Ba2In6Se11 [P1] was studied in r2SCAN+rVV10, where its E_form equals -1.04 eV/atom.

hexagonal Al2NiZr6 [P-62m] was studied in DFT-r2SCAN, where its V/N equals 20.3 Å³ per atom.

Within DFT-HSE06, tetragonal Cs2I2STl2 [I4/mmm] is found to have a calculated smallest valence-to-conduction band separation at the same k-point of 1.03 eV.

Within DFT-PBE, tetragonal Ag2EuSi2 [I4/mmm] is found to have an E_form of -0.38 eV/atom.